DFT results

| formula | space group | case | functional | result |
|---|---|---|---|---|
| orthorhombic ordered NbAs<sub>0.5</sub>P<sub>0.5</sub> | #44 | - | PET-OMAD-S (machine-learned potential) | modulus of rigidity (Hill average) 85.03 GPa; Hill Young's modulus E<sub>H</sub> 218.0 GPa |
| layered hexagonal ScN | - | wurtzite starting geometry | PET-OMAD-S (machine-learned potential) | modulus of rigidity (Hill average) 77.09 GPa; Hill Young's modulus E<sub>H</sub> 199.8 GPa; energy relative to the rock-salt phase 140.6 meV/atom; Hill-averaged Poisson ratio 0.296 |
| TlAlPAs | P3m1 | - | SevenNet-0 (machine-learned potential) | modulus of rigidity (Hill average) 19.23 GPa; Hill Young's modulus E<sub>H</sub> 52.01 GPa; elastic modulus C<sub>11</sub> 89.13 GPa; elastic modulus C<sub>12</sub> 43.74 GPa; elastic modulus C<sub>13</sub> 42.26 GPa; elastic modulus C<sub>33</sub> 93.67 GPa |
| CdCl2-type MnCl<sub>2</sub> | #166 | at the lattice parameters of CdCl<sub>2</sub> | vdW-DF-C09 | modulus of rigidity (Hill average) 10.71 GPa; Hill Young's modulus E<sub>H</sub> 25.94 GPa; elastic modulus C<sub>11</sub> 49.99 GPa; elastic modulus C<sub>12</sub> 13.73 GPa; elastic modulus C<sub>13</sub> 5.15 GPa; elastic modulus C<sub>33</sub> 14.25 GPa |
| rock salt InN | #225 | - | r2SCAN+SOC | modulus of rigidity (Hill average) 109.6 GPa; Hill Young's modulus E<sub>H</sub> 274.7 GPa; elastic modulus C<sub>11</sub> 292.7 GPa; elastic modulus C<sub>12</sub> 132.3 GPa; elastic modulus C<sub>44</sub> 135.0 GPa |
| hexagonal Au<sub>4</sub>MgGe | #187 | - | SevenNet-l3i5 (machine-learned potential) | modulus of rigidity (Hill average) 5.13 GPa; Hill Young's modulus E<sub>H</sub> 15.14 GPa; elastic modulus C<sub>11</sub> 113.5 GPa; elastic modulus C<sub>12</sub> 104.0 GPa; elastic modulus C<sub>13</sub> 85.94 GPa; elastic modulus C<sub>33</sub> 116.0 GPa |